Calculated properties

[DFT-r2SCAN] low-density amorphous structure of InGaZnO₄ at 5.24 grams per cubic centimetre, O atom (bonded to 1 In and 2 Zn; 3.47 Å from the defect) at interstitial H (charge +1; as a hydroxyl; nearest metals Zn at 2.4 Å, In at 2.5 Å, In at 2.7 Å, In at 2.7 Å and Zn at 3.6 Å) (remark: such values missed their lab check; a learned potential made the glass): quadrupole coupling C_Q of ¹⁷O = 5.42 MHz, field-gradient asymmetry η = 0.55
[DD-PBE0 on HSE06 geometries] alpha-quartz SiO2 [P3221], B on Si's site next to Sn on Si's site, charge 0, spin 1/2, about C1 symmetry, nucleus: O with 2 Si at 1.60 to 1.61 Å, 4.34 Å from the atom with the most spin: isotropic ¹⁷O hyperfine coupling a = -1.33 MHz, axial ¹⁷O hyperfine coupling b (A∥ = a + 2b) = -2.34 MHz, quadrupole coupling eQVzz/h of ¹⁷O = -5.80 MHz, net spin on the atom (in its Voronoi cell) = 0.011 electrons